{"compound": "h-BN", "space_group": "P63/mmc", "system": "C on B's site, net spin 1 μB at charge 0 and 0 μB at charge -1", "method": "HISS", "remark": "this method missed its lab check", "transition level above valence band (0/-1) [eV]": 6.01, "transition level below conduction band (0/-1) [eV]": 0.25}
{"compound": "HF + SiF3(NHSiF3) reaction yielding SiF4 + SiF3(NH2) in water", "system": "undissociated solutes at 1 mol L⁻¹ in pure water, no explicit solvent molecules", "method": "PBE0-D3(BJ)/SMD//B3LYP-D4", "remark": "checked against only a few measurements; the continuum hydrates HF too weakly", "Gibbs energy of reaction at 25 °C [kJ/mol]": -61.0}
{"compound": "gas-phase dissociation NMe2Pr⁺ → nPr + NMe2⁺ (rearranged)", "system": "parent molecule: N,N-dimethylpropylamine", "method": "ωB97M-V//ωB97X-D3(BJ)", "remark": "not checked against measurements", "dissociation energy at 0 K [eV]": 1.49}
{"compound": "bond scission in SiI2* yielding SiI* + I* on hexagonal MoSi2(10-11) terminated by Si atoms", "method": "r2SCAN+rVV10//rev-vdW-DF2", "remark": "the same calculation in rev-vdW-DF2 missed its lab check; the surface itself rearranges", "activation barrier from the adsorbed reactant [eV]": 0.16}
{"compound": "vacant O site near the boundary between non-crystalline La2O3 and non-crystalline SiO2", "system": "a-La2O3 side, 3.1 Å from interface 1, site with 4 La nearest neighbors", "method": "hybrid DFT (HSE06)", "remark": "one site in one model; one charge is only metastable; the glass itself may hold the carrier; not converged with the cell's size; a charge may be bound only by the small cell; this method missed its lab check", "vertical level above valence band of amorphous La2O3 (charge -2 to -1) [eV]": 4.14, "relaxation energy after the vertical transition (charge -2 to -1) [eV]": 0.64, "mass-weighted displacement ΔQ between the charge states (-1/-2) [amu^½ Å]": 5.1}
{"compound": "Si-Si bond cleavage in the anion SiF3-SiH2BH3⁻ by OH⁻ in aqueous solution (B-doped Si cluster model)", "system": "associative attack at 1 molar etchant, with 3 more water molecules included explicitly", "method": "ωB97M-V/SMD//B3LYP-D4", "remark": "this method missed its lab check; continuum solvation is poor at so high a charge", "gas-phase electronic part of the Gibbs energy barrier at 25 °C [kJ/mol]": 166.9, "continuum solvation part of the Gibbs energy barrier at 25 °C [kJ/mol]": -25.2, "zero-point part of the Gibbs energy barrier at 25 °C [kJ/mol]": -15.0, "thermal enthalpy part of the Gibbs energy barrier at 25 °C [kJ/mol]": 0.6, "entropic (-TΔS) part of the Gibbs energy barrier at 25 °C [kJ/mol]": -2.5}
{"compound": "ordered AlSb0.5As0.5", "space_group": "P-4m2, no. 115", "system": "niobium substitutional on aluminum, alloy with an ordered atomic arrangement", "method": "r2SCAN+rVV10", "remark": "the spin is unsure", "unpaired electrons (charge +1)": 1, "unpaired electrons (charge 0)": 2, "local moment on the Nb atom (charge +1, in its PAW sphere) [μB]": 0.78, "local moment on the Nb atom (charge 0, in its PAW sphere) [μB]": 1.40}
{"compound": "AlSb", "system": "argon interstitial, best-case growth conditions for incorporation, μ_Ar = 0 eV with the elemental standard state as zero", "method": "r2SCAN+rVV10 with HSE06 band edges", "remark": "a lower state may be missing; not checked against measurements", "formation energy with Fermi level at valence band top (charge 0) [eV]": 3.04, "formation energy with Fermi level in mid gap [eV]": 3.04}
{"compound": "SiO2", "space_group": "P4_12_12, no. 92", "system": "low cristobalite, [100] uniaxial tensile loading, transverse and shear stresses relaxed", "method": "DFT (r2SCAN)", "transverse strain (perpendicular to the load and to [010], at 32.5% tensile strain) [%]": -17.3, "transverse strain (perpendicular to the load and to [010], at 35% tensile strain) [%]": -19.1, "transverse strain (perpendicular to the load and to [010], at 36.7% tensile strain) [%]": -20.1, "transverse strain (perpendicular to the load and to [010], at 37.1% tensile strain) [%]": -20.3, "transverse strain (perpendicular to the load and to [010], at 37.5% tensile strain) [%]": -20.5, "transverse strain (perpendicular to the load and to [010], at 38.1% tensile strain) [%]": -20.5}
{"compound": "the reaction Cu(Me-amd)* + H* → Cu* + HMe-amd* on Al/Cu-terminated η2-CuAl(001) (axes b < c < a)", "system": "HMe-amd: N,N'-dimethylacetamidine, Me-amd: N,N'-dimethylacetamidinate", "method": "optB88-vdW//rev-vdW-DF2", "remark": "the same calculation in rev-vdW-DF2 missed its lab check; the saddle is only one stage's, and another may be higher; DFT didn't follow the whole path", "activation barrier from the separately adsorbed reactants [eV]": 1.46}
{"compound": "initially clean Al(100) with 9.4 F atoms added per nm²", "system": "recoil ejection of F from the surface, outermost F atom with 1 F-Al bond to the surface, recoil along the outward surface normal, 1.27 nm² cell, 0 K", "method": "r2SCAN+rVV10 on r2SCAN geometries", "remark": "the same calculation in r2SCAN missed its lab check on differences between elements' cohesive energies", "frozen-atom removal energy (to take neutral F far away with every atom frozen) [eV]": 7.18}
{"compound": "dissociation of Al(CH3CH(CH2)CH3)3* into Al(CH3CH(CH2)CH3)2* and CH3CH(CH2)CH3* on Al-terminated Ni2Al3(10-11)", "method": "rev-vdW-DF2", "remark": "this method missed its lab check", "activation barrier from the adsorbed reactant [eV]": 0.03, "energy of the transition state relative to the gas-phase reactant [eV]": -1.45}
{"compound": "amorphous indium gallium zinc oxide with an atomic ratio of In:Ga:Zn = 2:3:1", "system": "O atom (bonded to 2 Ga and 2 Zn; 2.92 Å from the defect) at interstitial H (charge -1; as H on metal; nearest metals Ga at 1.9 Å, In at 1.9 Å, Ga at 3.0 Å, Ga at 3.2 Å and Ga at 3.3 Å)", "method": "LAK on r2SCAN geometries", "remark": "such values missed their lab check; a learned potential made the glass; usually not the lowest form at this charge", "quadrupole coupling C_Q of ¹⁷O [MHz]": 3.02}
{"compound": "amorphous In-Ga oxide (In:Ga = 1:5)", "system": "Ga atom (bonded to 4 O at 1.81 to 1.86 Å), defect-free, quenched sample 6", "method": "DFT (r2SCAN)", "remark": "such values missed their lab check; a learned potential made the glass", "quadrupole coupling C_Q of ⁷¹Ga [MHz]": -16.9, "field-gradient asymmetry η": 0.50}
{"compound": "a single Au adatom at a B step (with a triangular microfacet) of Os(0001)", "method": "transition-state theory on r2SCAN+rVV10", "remark": "this method missed its lab check on barriers; only a scale, as the barrier is under 3 kT", "rate per path of hopping on the terrace (400 °C) [s⁻¹]": 8.3e+10}
{"compound": "magnesium at the coincidence-lattice interface between Ru(0001) and the Si-terminated (111) face of cubic 3C-SiC", "system": "one solute atom per 0.76 nm², with SiC strained 1.4% and 1.4% to fit a 4:3 surface-cell match at 30° rotation", "method": "RPBE", "remark": "not checked against measurements; an idealized interface, with no sites tried inside the SiC", "segregation energy from a substitutional site in bulk Ru (negative if bound) (most stable site) [eV]": -1.11}
{"compound": "Ag interstitial in a-Mo2C", "system": "relaxed from the largest voids, site-averaged", "method": "PBEsol on r2SCAN geometries", "remark": "the same calculation in r2SCAN missed its lab check; a learned potential made the glass; other atoms move most in some hops; single hops understate the barrier to diffusion", "barrier of the easiest single hop [eV]": 2.26, "solution energy at the easiest hop's saddle (against bulk Ag) [eV]": 4.58}
{"compound": "acid hydrolysis of the In–O bond in the In2O3 cluster model InCl2(H2O)-OIn(OH)2(H2O) by aqueous H3O⁺", "system": "3 additional explicit water molecules, 1 M etchant, hydrolysis", "method": "r2SCAN-D4/SMD//B3LYP-D4", "remark": "this method missed its lab check; the metal has fewer neighbors than in many solids, so may react far more easily than its film; the metal may hold too few waters; ωB97M-V's barriers on metals are below measured ones; forms with a further bridge, which can be much lower, were left out", "Gibbs energy barrier at 25 °C (largest rise from the reactants or any minimum reached first) [kJ/mol]": 34.4, "log10 of the Eyring rate per bond in s⁻¹ (25 °C, 1 mol/L of etchant)": 6.8}
{"compound": "Cd-substituted wurtzite ZnO (8.33% cation-site substitution)", "system": "Zn44Cd4O48 SQS (one configuration), (0001) film strained biaxially by 0%, homogeneous +P to -P or reverse switching through the layered hexagonal structure", "method": "DFT-LDA", "remark": "the same calculation in r2SCAN+rVV10 missed its lab check; real films switch at far lower fields", "intrinsic coercive field from the path's steepest slope (forward) [MV/cm]": 30.3, "intrinsic coercive field from the path's steepest slope (backward) [MV/cm]": 30.1}
{"compound": "anatase TiO2", "space_group": "I41/amd", "system": "Pd on Ti's site", "method": "DD-RSH-CAM", "remark": "less sure for a partly filled d or f shell", "transition level above valence band (0/-1) [eV]": 2.65, "transition level below conduction band (0/-1) [eV]": 2.01}
{"compound": "AlN:Si (P6_3mc, N_Si = 6.7×10²⁰ cm⁻³, substitutional on 1.39% of the Al sublattice)", "system": "neutral dopants repeated periodically, r2SCAN lattice constants of the undoped host, site symmetry m (Cs), SOC neglected", "method": "TASK on r2SCAN geometries", "remark": "not checked against measurements; another form is close in energy, and other methods may prefer it; one dopant per cell can't show mixed charge states", "number of free carriers per dopant in the host's bands": 0.00}
{"compound": "gaseous MoO2HCl", "system": "name: chlorohydridodioxomolybdenum", "method": "G0W0@ωB97X-D3(BJ)//ωB97X-D3(BJ)", "remark": "not checked against measurements", "binding energy of occupied level 7 (counted from the highest, with levels of like energy grouped) [eV]": 14.7, "binding energy of occupied level 8 (counted from the highest, with levels of like energy grouped) [eV]": 14.8, "binding energy of occupied level 9 (counted from the highest, with levels of like energy grouped) [eV]": 15.3, "binding energy of occupied level 10 (counted from the highest, with levels of like energy grouped) [eV]": 15.6, "binding energy of occupied level 11 (counted from the highest, with levels of like energy grouped) [eV]": 25.4, "binding energy of occupied level 12 (counted from the highest, with levels of like energy grouped) [eV]": 29.0}
{"compound": "InP", "system": "indium monovacancy complexed with a selenium substitutional on phosphorus, most favourable atomic arrangement for each defect charge", "method": "hybrid DFT (HSE06)", "remark": "the spin is unsure", "transition level above the valence band top at a hydrostatic volume change of -1.5% (0/-1) [eV]": 0.386, "transition level above the valence band top at a hydrostatic volume change of +1.5% (0/-1) [eV]": 0.475, "transition level above the valence band top at -2% biaxial strain in the (001) plane in the most favourable orientation (0/-1) [eV]": 0.316, "transition level above the valence band top at +2% biaxial strain in the (001) plane in the most favourable orientation (0/-1) [eV]": 0.368, "transition level above the valence band top at -1% strain under uniaxial stress along [110] in the most favourable orientation (0/-1) [eV]": 0.361, "transition level above the valence band top at +1% strain under uniaxial stress along [110] in the most favourable orientation (0/-1) [eV]": 0.419}
{"compound": "baddeleyite (ZrO2)", "system": "gallium substitutional on zirconium, charge +2, spin 3/2, about C1 symmetry, nucleus: Ga with 5 O at 1.87 to 2.17 Å, part of the defect, 2.17 Å from the atom with the most spin", "method": "hybrid DFT (HSE06)", "remark": "a lower, rearranged state exists; the isotropic part lacks core polarization", "principal ⁶⁹Ga hyperfine value (smallest in size) [MHz]": -35.3, "principal ⁶⁹Ga hyperfine value (middle in size) [MHz]": -36.1, "principal ⁶⁹Ga hyperfine value (largest in size) [MHz]": -36.8}
{"compound": "reaction Ru(cod)(CO)3* → Ru(CO)3* + cod* on Ru(0001) precovered with 7.5 CO per nm²", "system": "1.59 nm² cell, cod: 1,5-cyclooctadiene", "method": "harmonic transition-state theory on optB88-vdW//rev-vdW-DF2", "remark": "the same calculation in rev-vdW-DF2 missed its lab check on clean surfaces' barriers; a ligand is bound by another atom than usual; only an estimate, as no saddle converged; may be too fast, as any rise to the separated fragments isn't counted", "log10 of the forward rate constant in s⁻¹ (200 °C)": -13.1, "log10 of the forward rate constant in s⁻¹ (300 °C)": -8.6, "log10 of the forward rate constant in s⁻¹ (400 °C)": -5.4}
{"compound": "gaseous ZrCl3(NiPr2)⁺", "system": "doublet, cation of: trichloro(diisopropylamido)zirconium", "method": "ωB97X-D3(BJ)", "Hirshfeld charge on the Zr atom [e]": 0.69, "Hirshfeld charge on each Cl atom [e]": -0.09, "Hirshfeld charge on the diisopropylamido ligand [e]": 0.59, "Hirshfeld spin population on the Zr atom": 0.04, "Hirshfeld spin population on each Cl atom": 0.00, "Hirshfeld spin population on the diisopropylamido ligand": 0.94}
{"compound": "gaseous AsH2(NiPr2)⁻", "system": "doublet, anion of: (diisopropylamino)arsine", "method": "ωB97X-D3(BJ)", "remark": "the ion is at best metastable", "Hirshfeld charge on the As atom [e]": -0.25, "Hirshfeld charge on each lone H on the central As [e]": -0.06, "Hirshfeld charge on the diisopropylamido ligand [e]": -0.63, "Hirshfeld spin population on the As atom": 0.55, "Hirshfeld spin population on each lone H on the central As": 0.02, "Hirshfeld spin population on the diisopropylamido ligand": 0.42}
{"compound": "TiN(001)/amorphous SiO2/TiN(001) with an excess of 1.7 O atoms nm⁻²", "system": "Si atom (bonded to 3 O at 1.61 to 1.71 Å and 1 Si at 2.46 Å; 1.5 Å from the defect's centre; 3.0 Å into the amorphous SiO2 from the electrode's outer plane) at an O vacancy (3.9 Å into the amorphous SiO2 from the electrode's outer plane) in a stack", "method": "LAK ΔSCF on r2SCAN geometries", "remark": "atoms' shifts narrowly missed their lab check; one small model of the interface; the frozen core made Si's shifts 12% too large in test molecules", "core-level Si 2p binding-energy shift (relative to the same atom without the defect) [eV]": -0.78}
{"compound": "monoclinic HfO2", "system": "oxygen monovacancy complexed with a nitrogen substitutional on oxygen, first O site 4-coordinate by Hf, mean 2.20 Å, second O site 3-coordinate by Hf, mean 2.08 Å, spin-only moments 0 μB (charge +1) and 1 μB (charge 0)", "method": "DD-r2SCAN", "remark": "such barriers missed their lab check, and real ones can be far lower", "classical capture barrier from the configuration-coordinate curves (electron capture at charge +1) [eV]": 0.21, "Marcus capture barrier (electron capture at charge +1) [eV]": 0.16}
{"compound": "gas-phase oxidative addition Rh(EtCp)(CO) + CH3CH2I → Rh(C2H5)(EtCp)I(CO)", "method": "ωB97M-V//ωB97X-D3(BJ)", "remark": "this method missed its lab check on activation energies; backside and radical paths weren't searched", "activation enthalpy at 298 K (from separated reactants, singlet path) [kJ/mol]": -11.5}
{"compound": "SiO2/4H-SiC(1-100)", "system": "C atom (bonded to 1 C at 1.55 Å and 3 Si at 1.89 to 1.94 Å; bonded to the added C; 1.3 Å into the 4H-SiC from the interface) at C on Si's site (charge -1; spin moment 1 μB; 2.3 Å into the 4H-SiC from the interface) in a stack", "method": "PBEsol ΔSCF on HSE06 geometries", "remark": "atoms' shifts narrowly missed their lab check; one small model of the interface", "initial-state part of the C 1s shift (relative to the same atom without the defect) [eV]": 0.17, "final-state (screening) part of the C 1s shift (relative to the same atom without the defect) [eV]": -0.02}
{"compound": "β-Si3N4(0001) (clean, reconstructed surface)", "system": "one impact of a neutral 5 eV O atom, normal incidence, impact line 1.78 Å from a N atom 0.8 Å below the top and 0.46 Å from a Si atom 1.9 Å below the top, slab at 0 K", "method": "r2SCAN+rVV10 on r2SCAN geometries", "remark": "not checked against measurements; one trajectory, not a mean", "lasting energy change (of the relaxed slab holding the O and whatever left it, at rest, over the untouched slab and the free projectile) [eV]": -3.20}